DFT results

* Nb at the Cu(111)/TiN(111) coincidence interface with N-terminated TiN, substituting on the most open Cu site, one solute atom per 0.66 nm², matched at 4:3 surface cells, rotated by 30°, TiN strained by -2.4% and -2.4%: r2SCAN (remark: not checked against measurements; an idealized interface, with no sites tried inside the TiN; may depend strongly on the coverage; the two sides sheared, so it depends on the coverage) solute segregation energy, referenced to a substitutional site in bulk Cu (negative values favour segregation) -0.01 eV
* grain-boundary Mo in fcc Cu (Σ27 symmetric tilt, (115) plane, [1-10] axis), one solute atom per 1.00 nm²: RPBE (remark: the same calculation in r2SCAN missed its lab check) solute segregation energy to the lowest-energy site from a substitutional site in bulk Cu (negative if bound) -0.30 eV
* interfacial Au in the coincidence cell of Cu(111) on Ta-terminated trigonal Ta2N(0001), one solute atom per 0.72 nm², matched at 13:9 surface cells, rotated by 13.9°, Ta2N strained by -1.2% and -1.2%: r2SCAN (remark: not checked against measurements; an idealized interface, with no sites tried inside the Ta2N) solute segregation energy to the lowest-energy site from a substitutional site in bulk Cu (negative if bound) -0.15 eV
* Te solute atom at a CSL interface of Cu(111) and Ru(0001), one solute atom per 0.72 nm², matched at 13:12 surface cells, rotated by 16.1°, Ru strained by -2.7% and -2.7%: r2SCAN (remark: not checked against measurements; an idealized interface, with no sites tried inside the Ru) solute segregation energy to the lowest-energy site from a substitutional site in bulk Cu (negative if bound) -0.45 eV
* W at the Cu/TaN coincidence phase boundary, (111) plane of Cu against the N-terminated (0001) plane of WC-type TaN, one solute atom per 0.66 nm², matched at 4:3 surface cells, rotated by 30°, TaN strained by -0.6% and -0.6%: PBEsol (remark: not checked against measurements; an idealized interface, with no sites tried inside the TaN; the two sides sheared, so it depends on the coverage) solute segregation energy to the lowest-energy site from a substitutional site in bulk Cu (negative if bound) -2.31 eV